Simulation summary

Q: What does r²SCAN give for praseodymium orthoaluminate (PrAlO3) (Pm-3m, cubic)?
A: The average LO phonon energy is 66 meV.

Q: What does r²SCAN+rVV10 and r²SCAN give for Cs2Te2 (Pbam, orthorhombic)?
A: The average LO phonon energy is 11 meV.

Q: What does r²SCAN give for CaSbF5 (Cc, monoclinic)?
A: The average LO phonon energy is 52 meV.

Task: estimate the r²SCAN+rVV10 and r²SCAN result for TlLuTe2 (R-3m, rhombohedral).
Answer: average LO phonon energy 15 meV

Q: What does r²SCAN give for IrSi3P2 (P1, triclinic)?
A: The average LO phonon energy is 36 meV.

Q: What does r²SCAN+rVV10 and r²SCAN give for caesium tetrathiomolybdate (Cs2MoS4) (Pnma, orthorhombic)?
A: The average LO phonon energy is 17 meV.

Task: estimate the r²SCAN+rVV10 and r²SCAN result for Cu3TaTe3S (R3m, rhombohedral).
Answer: average LO phonon energy 26 meV

Task: estimate the r²SCAN+rVV10 and r²SCAN result for Cd5Te4Se (P3m1, trigonal).
Answer: average LO phonon energy 21 meV

Task: estimate the r²SCAN result for tetragonal lead(II) titanate.
Answer: average LO phonon energy 65 meV

Task: estimate the r²SCAN result for Cd3(BO3)2 (Pnnm).
Answer: average LO phonon energy 53 meV

Q: What does r²SCAN give for Y3CuGeSe7 (P63)?
A: The average LO phonon energy is 25 meV.

Q: What does r²SCAN give for stannic sulfide (SnS2) (Fd-3m, cubic)?
A: The average LO phonon energy is 33 meV.

Task: estimate the r²SCAN+rVV10 and r²SCAN result for Bi2MgTe4 (R-3m, rhombohedral).
Answer: average LO phonon energy 17 meV

Task: estimate the r²SCAN result for Cu2In2SiS6 (Cc).
Answer: average LO phonon energy 24 meV

Task: estimate the r²SCAN result for W2O3(PO4)2 (Pnma).
Answer: average LO phonon energy 78 meV

Task: estimate the r²SCAN result for ε-diindium trisulfide.
Answer: average LO phonon energy 35 meV

Task: estimate the r²SCAN result for Na2PdS2 (Cmc21).
Answer: average LO phonon energy 27 meV